GGA-PBEsol gives a neutral Sn vacancy (next to 2 Si and 2 Sn) in SiSn in Ama2 (48-atom cell) a density of states N(E) averaged over approximately E<sub>F</sub> ± 0.4 eV of 0.402 states/eV per atom. GGA-PBE gives a neutral C vacancy (site 4 of 4) in Ge5Si3C4 in Pm (24-atom cell) a density of states N(E) averaged over approximately E<sub>F</sub> ± 0.4 eV of 0.130 states/eV per atom. AM05 predicts that a substitutional tantalum impurity at the hafnium site (Ta<sub>Hf</sub>) (site 1 of 2) in Hf<sub>4</sub>NbN<sub>5</sub> in R-3m (8.33% Ta-doped) has a density of states N(E) averaged over approximately E<sub>F</sub> ± 0.4 eV of 0.295 states/eV per atom. DFT-LDA predicts that a substitutional phosphorus impurity at the germanium site (P<sub>Ge</sub>) (next to 1 Si and 3 Sn) in Sn<sub>2</sub>SiGe<sub>3</sub> in P3m1 (1/12 substitution) has a density of states N(E) averaged over approximately E<sub>F</sub> ± 0.4 eV of 0.144 states/eV per atom. PBE+D3(BJ) predicts that neutral F at an interstitial site (F_i) in ordered HfS0.5Se0.5Te in P3m1 (24-atom supercell) has a density of states N(E) averaged over approximately E<sub>F</sub> ± 0.4 eV of 0.191 states/eV per atom. RPBE gives Sb substituting for Si (site 2 of 3) in CSi7 in R3 (1 in 28) a density of states N(E) averaged over approximately E<sub>F</sub> ± 0.4 eV of 0.211 states/eV per atom. r²SCAN predicts that a substitutional zinc impurity at the aluminum site (Zn<sub>Al</sub>) in IrCuAl<sub>4</sub> in I422 (1/16 substitution) has a density of states N(E) averaged over approximately E<sub>F</sub> ± 0.4 eV of 0.372 states/eV per atom. r²SCAN gives neutral hydrogen at an interstitial site (H<sub>i</sub>) in WReO<sub>6</sub> in P4/mmm (32-atom supercell) a density of states N(E) averaged over approximately E<sub>F</sub> ± 0.4 eV of 0.191 states/eV per atom. GGA-PBEsol predicts that CaCu2Pt3 in Cmmm has a density of states N(E) averaged over approximately E<sub>F</sub> ± 0.4 eV of 0.612 states/eV per atom and an energy relative to the composition-weighted average of CaCu<sub>5</sub> and CaPt<sub>5</sub> in their P6/mmm forms of -82.31 meV atom⁻¹. WC gives W<sub>3</sub>AlC<sub>2</sub> in P6<sub>3</sub>/mmc a density of states N(E) averaged over approximately E<sub>F</sub> ± 0.4 eV of 0.625 states/eV per atom. DFT-LDA predicts that a substitutional tin impurity at the niobium site (Sn<sub>Nb</sub>) in NbMo<sub>2</sub> in P-3m1 (biaxial ε<sub>∥</sub> = +2.4% in (0001) ({111} in cubic indices), 16.7% Sn) has a density of states N(E) averaged over approximately E<sub>F</sub> ± 0.4 eV of 0.662 states/eV per atom. SCAN gives ZrTaO4 in I41md a density of states N(E) averaged over approximately E<sub>F</sub> ± 0.4 eV of 0.431 states/eV per atom. GGA-PBE gives Hf<sub>4</sub>N<sub>3</sub> in R3m (remark: doubtful: the average over energy may be far from the value at the Fermi level itself, and can even change the other way) a density of states N(E) averaged over approximately E<sub>F</sub> ± 0.4 eV of 0.419 states/eV per atom. PBE+D4 gives ordered Rb<sub>0.5</sub>K<sub>0.5</sub>Bi<sub>2</sub> in I-4m2 a density of states N(E) averaged over approximately E<sub>F</sub> ± 0.4 eV of 0.513 states/eV per atom. GGA-PBE gives Ti<sub>2</sub>CSn MAX phase in P6<sub>3</sub>/mmc a density of states N(E) averaged over approximately E<sub>F</sub> ± 0.4 eV of 0.474 states/eV per atom. LAK gives a neutral vacancy on the oxygen sublattice (V<sub>O</sub>) (next to 2 Nb and 1 Ti) in HfNbTi<sub>2</sub>O<sub>8</sub> in Pmmm (36-atom supercell) a density of states N(E) averaged over approximately E<sub>F</sub> ± 0.4 eV of 0.188 states/eV per atom. TPSS gives a substitutional germanium impurity at the aluminum site (Ge<sub>Al</sub>) in NiAl<sub>2</sub> in I4/mmm (1/18 substitution) a density of states N(E) averaged over approximately E<sub>F</sub> ± 0.4 eV of 0.289 states/eV per atom. GGA-PBE gives a neutral vacancy on the bismuth sublattice (V<sub>Bi</sub>) in Li<sub>5</sub>Bi in R32 (24-atom supercell) a density of states N(E) averaged over approximately E<sub>F</sub> ± 0.4 eV of 0.423 states/eV per atom. rev-vdW-DF2 gives NbMoSe<sub>3</sub>Te in P3m1 a density of states N(E) averaged over approximately E<sub>F</sub> ± 0.4 eV of 0.477 states/eV per atom. GGA-PBEsol gives a substitutional boron impurity at the carbon site (B<sub>C</sub>) (site 2 of 5) in GeSi<sub>5</sub>C<sub>5</sub>Sn in P3m1 (5% B-doped) a density of states N(E) averaged over approximately E<sub>F</sub> ± 0.4 eV of 0.125 states/eV per atom. GGA-PBE gives ThCr2Si2-type BaPd<sub>2</sub>As<sub>2</sub> a density of states N(E) averaged over approximately E<sub>F</sub> ± 0.4 eV of 0.514 states/eV per atom. optB88-vdW gives a neutral Nb vacancy (site 1 of 3) in Nb2S3Se in P-6m2 (36-atom cell) (remark: doubtful) a density of states N(E) averaged over approximately E<sub>F</sub> ± 0.4 eV of 0.700 states/eV per atom. r²SCAN predicts that a substitutional nitrogen impurity at the oxygen site (N<sub>O</sub>) in AuInO<sub>2</sub> in R-3m (25% N-doped) has a density of states N(E) averaged over approximately E<sub>F</sub> ± 0.4 eV of 0.458 states/eV per atom. GGA-PBE gives a neutral vacancy on the copper sublattice (V<sub>Cu</sub>) in Ti<sub>2</sub>CuAl in Pmmm (32-atom supercell) a density of states N(E) averaged over approximately E<sub>F</sub> ± 0.4 eV of 1.040 states/eV per atom. r²SCAN+rVV10 predicts that Ge substituting for Al in AgSb2AlTe5 in P3m1 (1 in 4) has a density of states N(E) averaged over approximately E<sub>F</sub> ± 0.4 eV of 0.218 states/eV per atom. r²SCAN predicts that 1T-TiS2 in P-3m1 (remark: doubtful: the average over energy may be far from the value at the Fermi level itself, and can even change the other way) has a density of states N(E) averaged over approximately E<sub>F</sub> ± 0.4 eV of 0.114 states/eV per atom. GGA-PBEsol predicts that neutral antisite germanium on the silicon sublattice (Ge<sub>Si</sub>) in Si<sub>4</sub>GeC<sub>3</sub> in P-43m (32-atom supercell) has a density of states N(E) averaged over approximately E<sub>F</sub> ± 0.4 eV of 0.120 states/eV per atom. SCAN predicts that ordered Sr<sub>0.75</sub>Ca<sub>0.25</sub>Si<sub>2</sub> in C222 (remark: doubtful) has a density of states N(E) averaged over approximately E<sub>F</sub> ± 0.4 eV of 0.267 states/eV per atom. r²SCAN predicts that a neutral native nitrogen interstitial (N<sub>i</sub>) in WC-type niobium nitride (54-atom supercell) has a density of states N(E) averaged over approximately E<sub>F</sub> ± 0.4 eV of 0.124 states/eV per atom. r²SCAN+D3(BJ) predicts that HfZr<sub>3</sub>C<sub>2</sub>Si<sub>2</sub> in Pm has a density of states N(E) averaged over approximately E<sub>F</sub> ± 0.4 eV of 0.273 states/eV per atom. GGA-PBEsol predicts that a substitutional tantalum impurity at the niobium site (Ta<sub>Nb</sub>) in NbSi<sub>2</sub>C<sub>3</sub> in I-4m2 (1/5 substitution) has a density of states N(E) averaged over approximately E<sub>F</sub> ± 0.4 eV of 0.366 states/eV per atom. optB88-vdW gives a substitutional germanium impurity at the antimony site (Ge<sub>Sb</sub>) in famatinite Cu<sub>3</sub>SbS<sub>4</sub> in I-42m (1/4 substitution) a density of states N(E) averaged over approximately E<sub>F</sub> ± 0.4 eV of 0.340 states/eV per atom.